Computed values

Within r2SCAN with spin–orbit coupling, holes in Al3BN4 in Cm is found to have a maximum PF/τ at 300 K of 12 ×10¹⁰ W/(m K² s), a maximum PF/τ at 600 K of 40 ×10¹⁰ W/(m K² s) and a maximum PF/τ at 900 K of 64 ×10¹⁰ W/(m K² s).
Within HSE06 with spin–orbit coupling, electrons in Cd₂OTe in I4̄2d, no. 122 is found to have a maximum PF/τ at 300 K of 1.2 ×10¹⁰ W/(m K² s), a maximum PF/τ at 600 K of 3.2 ×10¹⁰ W/(m K² s) and a maximum PF/τ at 900 K of 5.6 ×10¹⁰ W/(m K² s).
Electrons in GaSiTe3 in P-31m was studied in r2SCAN with spin–orbit coupling (remark: The undoped crystal's own electrons and holes change the coefficient by 10 μV/K or more up to 10¹⁸ per cm³ at 300 K, up to 10¹⁹ at 600 K and up to 10²⁰ at 900 K, and the second set's often at heavier doping and lower temperature too. Those values hang on the gap, and on giving electrons and holes the same relaxation time. r2SCAN usually makes a gap too narrow. HSE06 gives these bands a gap of 0.42 eV), where its maximum PF/τ at 300 K equals 9.9 ×10¹⁰ W/(m K² s), its maximum PF/τ at 600 K equals 28 ×10¹⁰ W/(m K² s) and its maximum PF/τ at 900 K equals 46 ×10¹⁰ W/(m K² s).
Electrons in Cu₂MgSiTe₄ in I4̄2m, no. 121 was studied in r2SCAN with spin–orbit coupling (remark: The undoped crystal's own electrons and holes change the coefficient by 10 μV/K or more up to 10¹⁸ per cm³ at 900 K, and the second set's often at heavier doping and lower temperature too. Those values hang on the gap, and on giving electrons and holes the same relaxation time. r2SCAN usually makes a gap too narrow. HSE06 gives these bands a gap of 1.37 eV), where its maximum PF/τ at 300 K equals 7.9 ×10¹⁰ W/(m K² s), its maximum PF/τ at 600 K equals 22 ×10¹⁰ W/(m K² s) and its maximum PF/τ at 900 K equals 35 ×10¹⁰ W/(m K² s).
Electrons in ZnGa₄As₄S in R3m, no. 160 was studied in r2SCAN with spin–orbit coupling, where its maximum PF/τ at 300 K equals 7.4 ×10¹⁰ W/(m K² s), its maximum PF/τ at 600 K equals 25 ×10¹⁰ W/(m K² s) and its maximum PF/τ at 900 K equals 53 ×10¹⁰ W/(m K² s).
Electrons in AgSnSeF in P4/nmm, no. 129 was studied in r2SCAN with spin–orbit coupling (remark: The undoped crystal's own electrons and holes change the coefficient by 10 μV/K or more up to 10¹⁸ per cm³ at 900 K, and the second set's often at heavier doping and lower temperature too. Those values hang on the gap, and on giving electrons and holes the same relaxation time. r2SCAN usually makes a gap too narrow. HSE06 gives these bands a gap of 1.60 eV), where its maximum PF/τ at 300 K equals 35 ×10¹⁰ W/(m K² s), its maximum PF/τ at 600 K equals 82 ×10¹⁰ W/(m K² s) and its maximum PF/τ at 900 K equals 120 ×10¹⁰ W/(m K² s).
Within HSE06 with spin–orbit coupling, holes in BaLaCuTeS₂ in Cmcm, no. 63 is found to have a maximum PF/τ at 300 K of 8.2 ×10¹⁰ W/(m K² s), a maximum PF/τ at 600 K of 16 ×10¹⁰ W/(m K² s) and a maximum PF/τ at 900 K of 23 ×10¹⁰ W/(m K² s).
Holes in PbSeO3 in P21/m was studied in HSE06 with spin–orbit coupling, where its maximum PF/τ at 300 K equals 7.8 ×10¹⁰ W/(m K² s), its maximum PF/τ at 600 K equals 19 ×10¹⁰ W/(m K² s) and its maximum PF/τ at 900 K equals 31 ×10¹⁰ W/(m K² s).